DFT results

Within r²SCAN, hexagonal MgCo6Ge6 (P6/mmm) (+2.4% axial strain in the [11-20] direction) is found to have an average lateral strain of -0.482 %.
Within GGA-PBE, rhombohedral Ti2CN (R-3m) (+4.5% axial strain in the [1-100] direction) is found to have an average lateral strain of -0.871 %.